Simulation summary

When Hg at the Σ9 (221)[1-10] symmetric tilt grain boundary in fcc Al (substituting on the most compressed Al site, one solute atom per 0.96 nm²) is calculated with r2SCAN (remark: this method missed its lab check), the E_seg relative to a substitutional site in bulk Al (negative if bound) is 0.03 eV.